First-principles data

compound & space group & method & result \\
\hline
hexagonal AsBa & P-6m2 & r2SCAN+rVV10 shifted to the HSE06 gap & α at 589 nm (direct transitions only) 6.6 per μm \\
monoclinic Br6CuOs & C2/m & r2SCAN+rVV10 shifted to the HSE06 gap & α at 589 nm (direct transitions only) 16 per μm \\
tetragonal AuKTe2 & P4/mbm & r2SCAN+rVV10 shifted to the HSE06 gap & α at 589 nm (direct transitions only) 39 per μm \\
monoclinic Ge2STe & P21/m & r2SCAN shifted to the HSE06 gap & α at 589 nm (direct transitions only) 58 per μm; theoretical maximum power conversion efficiency of a 0.5 μm thick solar cell from direct absorption 21.2 % \\
monoclinic Cr2Li2S6Ti & C2/m & r2SCAN shifted to the HSE06 gap & α at 589 nm (direct transitions only) 26 per μm \\
rhombohedral F6KRh & R-3m & r2SCAN shifted to the HSE06 gap & α at 589 nm (direct transitions only) 10 per μm \\
KAg2MnCl8 & P-1 & r2SCAN+U+rVV10 shifted to the HSE06 gap & α at 589 nm (direct transitions only) 29 per μm \\
Li4Cu3CrO8 & R-3m & r2SCAN shifted to the HSE06 gap & α at 589 nm (direct transitions only) 28 per μm \\
CsRbZn2Sb2 & P-3m1 & r2SCAN+rVV10 shifted to the HSE06 gap & α at 589 nm (direct transitions only) 16 per μm \\
monoclinic O2Sb2Sr2Te3 & C2/m & r2SCAN+rVV10 shifted to the HSE06 gap & α at 589 nm (direct transitions only) 48 per μm \\
triclinic CaCl8IrLi2 & P-1 & r2SCAN+rVV10 shifted to the HSE06 gap & α at 589 nm (direct transitions only) 9.5 per μm; theoretical maximum power conversion efficiency of a 0.5 μm thick solar cell from direct absorption 28.8 % \\
AgPtH2Cl8 & C2/m & r2SCAN+rVV10 shifted to the HSE06 gap & α at 589 nm (direct transitions only) 6.1 per μm \\
rhombohedral C2CuO6Rb & R-3 & r2SCAN shifted to the HSE06 gap & α at 589 nm (direct transitions only) 12 per μm \\
triclinic Ca6Co3O12Rh & P-1 & r2SCAN+U shifted to the HSE06 gap & α at 589 nm (direct transitions only) 10 per μm; theoretical maximum power conversion efficiency of a 0.5 μm thick solar cell from direct absorption 28.2 % \\
monoclinic F5HgRu & C2/c & r2SCAN+rVV10 shifted to the HSE06 gap & α at 589 nm (direct transitions only) 16 per μm \\
MgTiMo(PO4)3 & R3c & r2SCAN+U shifted to the HSE06 gap & α at 589 nm (direct transitions only) 8.5 per μm \\
monoclinic Rb2Te5 & C2/m & r2SCAN+rVV10 shifted to the HSE06 gap & α at 589 nm (direct transitions only) 29 per μm \\
CrO(PO4) & P-1 & r2SCAN+U+rVV10 shifted to the HSE06 gap & α at 589 nm (direct transitions only) 22 per μm \\
triclinic Cs2Cu2Te3 & P-1 & r2SCAN+rVV10 shifted to the HSE06 gap & α at 589 nm (direct transitions only) 17 per μm \\
rhombohedral F6ReTl & R-3m & r2SCAN shifted to the HSE06 gap & α at 589 nm (direct transitions only) 9.4 per μm; theoretical maximum power conversion efficiency of a 0.5 μm thick solar cell from direct absorption 5.2 % \\
LiVSeS & P63mc & r2SCAN shifted to the HSE06 gap & α at 589 nm (direct transitions only) 36 per μm \\
trigonal Mn2NbO9Sr3 & P-3m1 & r2SCAN+U shifted to the HSE06 gap & α at 589 nm (direct transitions only) 28 per μm \\
triclinic C4H10Sb & P-1 & r2SCAN+rVV10 shifted to the HSE06 gap & α at 589 nm (direct transitions only) 16 per μm \\
triclinic LaO8Sr3Ti2 & P1 & r2SCAN+U shifted to the HSE06 gap & α at 589 nm (direct transitions only) 23 per μm \\
monoclinic Ca2Na3O6Rh & C2/m & r2SCAN shifted to the HSE06 gap & α at 589 nm (direct transitions only) 0.11 per μm \\
orthorhombic Br7Ge2Na2Rb & Imm2 & r2SCAN+rVV10 shifted to the HSE06 gap & α at 589 nm (direct transitions only) 5.2 per μm \\
monoclinic O13Sr2Ti6 & C2/m & r2SCAN+U shifted to the HSE06 gap & α at 589 nm (direct transitions only) 11 per μm \\
trigonal Br6CsRuTl & P312 & r2SCAN+rVV10 shifted to the HSE06 gap & α at 589 nm (direct transitions only) 6.0 per μm; theoretical maximum power conversion efficiency of a 0.5 μm thick solar cell from direct absorption 18.2 % \\
monoclinic C6H8N4O2 & P21/c & r2SCAN+rVV10 shifted to the HSE06 gap & α at 589 nm (direct transitions only) 4.8 per μm \\
CsAuI2Br & I4/mmm & r2SCAN+rVV10 shifted to the HSE06 gap & α at 589 nm (direct transitions only) 31 per μm \\
CsPd(SO4)2 & P-1 & r2SCAN shifted to the HSE06 gap & α at 589 nm (direct transitions only) 21 per μm; theoretical maximum power conversion efficiency of a 0.5 μm thick solar cell from direct absorption 30.2 % \\
orthorhombic Ge3Se2Te & Cmc21 & r2SCAN+rVV10 shifted to the HSE06 gap & α at 589 nm (direct transitions only) 28 per μm \\